Calculated properties

Q: What does vdW-DF2 give for a Ga dopant on an Al site (Ga_Al) in delafossite AlAgO2 (R-3m) (1 in 7) (remark: doubtful: it includes the strain energy of another functional's geometry)?
A: The ΔE_sub is 3.75 eV.

Q: What does HSE06 hybrid DFT give for As substituting for Mg in AlB2-type MgB2 (P6/mmm) (1 in 18) (remark: doubtful: it includes the strain energy of another functional's geometry)?
A: The ΔE_sub is 2.34 eV.

Task: estimate the optB88-vdW result for an As dopant on a Bi site (As_Bi) in Sr2Ca2SbBiO (I4mm) (1 in 5).
Answer: ΔE_sub -0.69 eV

Q: What does rev-vdW-DF2 give for a Ge dopant on a Pd site (Ge_Pd) in CsCl-type AlPd (1 in 16) (remark: doubtful: it includes the strain energy of another functional's geometry)?
A: The ΔE_sub is 2.53 eV.

Q: What does r2SCAN meta-GGA give for a Bi dopant on a Te site (Bi_Te) (site 6 of 6) in Zn3HgBe2Te6 (Cm) (1 in 18)?
A: The ΔE_sub is 2.08 eV.

Q: What does HSE06 hybrid DFT give for an Ir dopant on a Co site (Ir_Co) in Co3V (Pm-3m) (1 in 24)?
A: The ΔE_sub is -1.16 eV.

Q: What does OFR2 give for a Bi dopant on a Sb site (Bi_Sb) in PbHgNaSb (F-43m) (1 in 8)?
A: The ΔE_sub is -0.01 eV.

Q: What does r2SCAN+rVV10 give for a Ge dopant on an Al site (Ge_Al) (site 1 of 2) in Al2InP3 (R3) (1 in 16) (remark: doubtful: it includes the strain energy of another functional's geometry)?
A: The ΔE_sub is 2.30 eV.